Simulation summary

crystal	space group	method	E_form [eV atom⁻¹]
AlCu2La	#166	r2SCAN	-0.34
Mg6S2Te3Se	P1	LDA	-1.12
MgZn3S2Se2	Fmm2	PET-OMat-S (machine-learned potential)	-0.89
InPSn	#216	MS2	0.43
Sn3GeS8	C2	r2SCAN	-0.43
O4SnTi	#119	r2SCAN	-2.52
CuTi4Zn	#123	r2SCAN	-0.16
Nb2P3Ta	#109	r2SCAN	-1.08